{"compound": "monoclinic ZrO2", "space_group": "P21/c", "system": "nearest-neighbor Cl_O–V_O pair, charge -2, spin 1/2, on the O site with 4 Zr at a mean 2.21 Å and the O site with 3 Zr at a mean 2.09 Å, about C1 symmetry, nucleus: Zr with 6 O at 2.08 to 2.28 Å, 3.28 Å from the atom with the most spin", "method": "r2SCAN on HSE06 geometries", "remark": "not checked against measurements", "quadrupole coupling eQVzz/h of ⁹¹Zr [MHz]": 19.2}
{"compound": "HfZrO4", "space_group": "Pc", "system": "V_Hf, polar orthorhombic phase, Hf and Zr in alternate (001) planes, charge -1, spin 1/2, about C1 symmetry, nucleus: Zr with 7 O at 1.98 to 2.29 Å, 4.63 Å from the atom with the most spin", "method": "r2SCAN on HSE06 geometries", "remark": "the state is in doubt", "quadrupole coupling eQVzz/h of ⁹¹Zr [MHz]": 27.0, "net spin on the atom (in its Voronoi cell) [electrons]": 0.000}